Computed values

At the ωB97X-D3(BJ) level, the transition state for gas-phase oxidative addition of HCl to Co(CO)3 to give CoHCl(CO)3 (on the doublet surface) shows a length of the breaking Cl–H bond of 1.30 Å, a Mayer bond order for the Cl-H bond being cleaved of 0.89, a d(Co–Cl) of the forming bond of 2.46 Å, a Mayer bond order between the bond-forming Co and Cl atoms of 0.33, a d(Co–H) of the forming bond of 2.20 Å and a Mayer bond order between the bond-forming Co and H atoms of 0.07.